Simulation summary

r2SCAN+D3(BJ) predicts that a neutral Zn-site vacancy (site 3 of 3) in Zn5Au6Mg (#12) (24-atom supercell, referenced to the pure elements) has an E_form of 0.74 eV.
hybrid DFT (HSE06) predicts that a neutral O interstitial in BiK3O4 (#2) (32-atom supercell, referenced to the pure elements) has an E_form of 0.70 eV.
r2SCAN+D3(BJ) predicts that a neutral P vacancy (site 2 of 2) in CaPtP (Pmc21) (24-atom cell, from the pure elements) (remark: doubtful) has an E_form of 3.32 eV.
DFT (PBEsol) gives a neutral Ag-on-Mo antisite (site 3 of 3) in Mo5Ag (C2/m) (36-atom cell, Ag-rich) an E_form of 1.19 eV.
rev-vdW-DF2 predicts that a neutral Rh antisite on the Ge site in Al4RhYGe2 (#166) (32-atom supercell, referenced to the pure elements) (remark: doubtful: it includes the strain energy of another functional's geometry) has an E_form of 0.19 eV.
r2SCAN+rVV10 predicts that a neutral Ni vacancy (8-fold site) in Pt2Ni3Al5 (P4/mmm) (40-atom cell, from the pure elements) (remark: doubtful: it includes the strain energy of another functional's geometry) has an E_form of 1.09 eV.
DFT-LDA predicts that a neutral La antisite on the Ni site (site 2 of 3) in Ni4La2GeSi3 (#115) (30-atom supercell, referenced to the pure elements) (remark: doubtful: it includes the strain energy of another functional's geometry) has an E_form of 2.24 eV.
r2SCAN+rVV10 gives a neutral Ti antisite on the Al site (5-fold site) in Al2Cu3CoTi2 (#6) (32-atom supercell, referenced to the pure elements) an E_form of 0.21 eV.
DFT (r2SCAN) predicts that a neutral Ti-site vacancy (site 2 of 2) in Ti3WO8 (#12) (36-atom supercell, referenced to the pure elements) (remark: doubtful) has an E_form of 4.12 eV.
vdW-DF3-opt1 predicts that a neutral Sc interstitial in Sc6Sb2P (P-62m) (27-atom cell, from the pure elements) (remark: doubtful: it includes the strain energy of another functional's geometry) has an E_form of 2.71 eV.
DFT (PBEsol) predicts that a neutral Sb antisite on the Al site (next to 3 As and 1 Sb) in AlGaAsSb (#160) (32-atom supercell, referenced to the pure elements) (remark: doubtful) has an E_form of 1.77 eV.
DFT-LDA gives a neutral P vacancy (next to 1 Al, 2 Ga and 1 In) in InGaAlP3 (P21) (24-atom cell, from the pure elements) (remark: doubtful: it includes the strain energy of another functional's geometry) an E_form of 3.22 eV.